Within r2SCAN, Zr2V2C3Si in Imm2, No. 44 (on the lattice of Zr2Ta2C3Si) is found to have a mean distance to the nearest neighbour of 2.135 Å and a mean distance from the V site to its 6 nearest neighbours of 2.352 Å.